WOF3 (space group Cmcm), +1.6% biaxial strain in the (100) plane | r2SCAN+rVV10 (remark: without LO-TO splitting) | highest-frequency Γ mode without LO–TO splitting: 817 1/cm